Simulation summary

Task: estimate the rev-vdW-DF2 result for one Zr atom filling a single Si vacancy 0.4 Å beneath the Sc-terminated (010) facet of ScSi (setting with b > a > c) (remark: not fully relaxed).
Answer: height of Zr above the clean surface's top atoms 0.34 Å, displacement of Zr from the lattice site 0.74 Å, distance from Zr to the nearest Si 2.82 Å, distance from Zr to the nearest Sc 2.85 Å, Bader charge of Zr -0.16 e and largest displacement of a host atom 0.21 Å